{"compound": "(100) Hf3Ge2 surface", "space_group": "P4/mbm, tetragonal", "system": "film 7.1 angstroms in thickness", "method": "rev-vdW-DF2", "E_vac − E_F [eV]": 4.10}
{"compound": "NbWS4", "space_group": "Cm", "system": "sheet, 2 layers", "method": "optB88-vdW", "E_vac − E_F [eV]": 6.18}
{"compound": "(110) silver gallium oxide surface", "space_group": "I-42d, tetragonal", "system": "film 3.6 angstroms in thickness", "method": "MACE-MPA-0 (machine-learned potential)", "surface energy [J/m^2]": 0.46}
{"compound": "(311) antifluorite diberyllium boride surface", "space_group": "Fm-3m, cubic", "system": "film 11.0 angstroms in thickness", "method": "PET-OMat-S (machine-learned potential)", "surface energy [J/m^2]": 2.65}
{"compound": "AuBe", "space_group": "P213", "system": "(001) surface, 4.7 Å film", "method": "SevenNet-l3i5 (machine-learned potential)", "surface energy [J/m^2]": 0.89}
{"compound": "(100) potassium trisulfide surface", "space_group": "Cmc2_1, orthorhombic", "system": "film 7.1 angstroms in thickness", "method": "GGA-PBEsol", "IP [eV]": 4.68}
{"compound": "yttrium orthoaluminate", "system": "(11-20) film, slab thickness of about 8 Å, indexed in the ordered cell, O atoms nearest the surface replaced with Se", "method": "GGA-PBE", "conduction band minimum below the vacuum level [eV]": 4.27}
{"compound": "(11-20) hexagonal zinc telluride surface", "space_group": "P6_3mc, hexagonal", "system": "film 6.5 angstroms in thickness", "method": "LDA", "IP [eV]": 5.71, "measured": "ZnTe (phase not stated): ionisation energy 5.76 eV (photothreshold)"}
{"compound": "Mn2Co3Ni3", "space_group": "P-4m2, tetragonal", "method": "GGA-PBE", "ΔH_f [eV per atom]": -0.01}
{"compound": "HfVS4", "space_group": "C2/m, monoclinic", "system": "sheet, number of layers: 2", "method": "PBE+D3(BJ)", "E_vac − E_F [eV]": 5.84}
{"compound": "(11-20) Sn4C3Ge surface", "space_group": "P3m1, trigonal", "system": "film 3.8 angstroms in thickness", "method": "GGA-PBE", "surface energy [J/m^2]": 0.66}
{"compound": "ordered Sc0.5Al0.5N", "space_group": "R-3m, rhombohedral", "system": "neutral O interstitial, 28-atom host supercell", "method": "HSEsol", "theoretical largest energy gap near the Fermi level [eV]": 2.307, "theoretical energy gap between occupied and unoccupied states [eV]": 2.307}
{"compound": "(11-20) ferroelectric lithium tantalate surface", "system": "film 7.7 angstroms in thickness", "method": "GGA-PBE", "theoretical band-gap energy [eV]": 3.13, "measured": "bulk LiTaO3 (R3c): band gap 4.7 eV"}
{"compound": "(100) In2GaAs3 surface", "space_group": "Imm2, orthorhombic", "system": "film 8.4 angstroms in thickness", "method": "GGA-PBE", "conduction band minimum below the vacuum level [eV]": 3.90}
{"compound": "Ti2NbAl3", "space_group": "P-3m1", "method": "GGA-PBEsol", "near-Fermi-level density of states (DOS, window half-width ≈ 0.4 eV) [states/eV per atom]": 0.682}
{"compound": "GaAl4As4P", "space_group": "I-4, tetragonal", "method": "GGA-PBEsol", "volume [Å^3/atom]": 22.4}